r2SCAN+U and HSE06 predicts that CoGeB2O6 (R-3, no. 148) has a static ε_r of 8.6.
r²SCAN gives YbB2O4 (Pbcn) a single-axis rms displacement u_rms (Yb, 0 K) of 0.035 angstrom, a single-axis rms displacement u_rms (B, 0 K) of 0.055 angstrom and a single-axis rms displacement u_rms (O, 0 K) of 0.062 angstrom.
r2SCAN+rVV10 gives lead(II) sulfide (PbS) (Pnma, no. 62) a first moment of the normalized lead partial phonon density of states of 63 cm⁻¹ and a first moment of the normalized sulfur partial phonon density of states of 186 cm⁻¹.
HSE06 with spin–orbit coupling gives Zn2Sn2Sb3P (C2) an intrinsic carrier concentration at 300 K of 7e+13 cm^-3, an intrinsic carrier concentration at 600 K of 5.9e+16 cm^-3 and an intrinsic carrier concentration at 900 K of 8.5e+17 cm^-3.